the second transition state in the aqueous cleavage of the Si-Br bond of Si(SiH3)3-Br (a cluster model of silicon after a halogen's etch) by acid hydrolysis with H3O⁺ (4 further explicit waters, etchant at 1 mol/L, associative path; at this point: Si-Br breaks and H transfer) was studied in B3LYP-D4/C-PCM, where its Si–Br(leaving group) distance equals 3.025 Å and its magnitude of the imaginary vibrational frequency equals 442 cm^-1.